Within DFT (PBEsol), Np1 Pt1 (Cmcm) is found to have a longest distance from Pt to its first shell of neighbours of 3.066 Å. C14H14PtO16 (P-1) was studied in hybrid DFT (HSE06), where its mean electron mass equals 1.76 m_e.